Calculated properties

Sr8AuSb5 in I-4 | r2SCAN shifted to the HSE06 gap + SOC | ordinary index no at 589 nm (E ⊥ c) 3.43 | nc(589 nm) 3.18
MnPd5Au6 in Cmmm | r2SCAN | magnetic moment at the Mn site 4.33 Bohr magnetons